DFT results

the second intermediate in the aqueous cleavage of the Ti-O bond of Ti(OH)3-OTi(OH)3 (a cluster model of TiO2) by HF2⁻, 2 further explicit waters, etchant at 1 mol/L, a path on which the metal first binds the new group; at this point: with the bond whole and a new group other than water on the metal; B3LYP-D4/C-PCM; Ti-O distance (bond to the leaving group) 1.967 Å
2nd TS for Ti-O cleavage with H<sub>2</sub>PO<sub>4</sub>⁻(aq) as the etching species and the Ti(OH)<sub>3</sub>-OTi(OH)<sub>3</sub> cluster standing in for TiO<sub>2</sub>, 3 further explicit waters, etchant at 1 mol/L, a path on which the metal first binds the new group; at this point: Ti-O breaks; B3LYP-D4/C-PCM; Ti-O distance (bond to the leaving group) 2.785 Å; magnitude of the imaginary frequency 84 cm-1